Crystal & Case & Functional & Highest harmonic wavenumber [cm-1] \\
\hline
[Ti(C5HF6O2)(OH)3(H2O)] (solvent: water) & distorted octahedral, singlet, ligand bound by 2 carbonyl O; ligand, in any protonation state: hexafluoroacetylacetonate & B3LYP-D4/C-PCM with no outer waters & 3825 \\